DFT results

Cu2Sb-type Mn₂Sb / AM05 (remark: in its own antiferromagnetic order) / magnetic moment 0.00 Bohr magnetons per atom [experiment: saturation moment per atom 0.624 μB (Cu2Sb (C38) type, extrapolated to 0 K, magnetization)]
MnNi (P4/mmm) / revPBE (remark: in its own antiferromagnetic order) / magnetic moment 0.00 Bohr magnetons per atom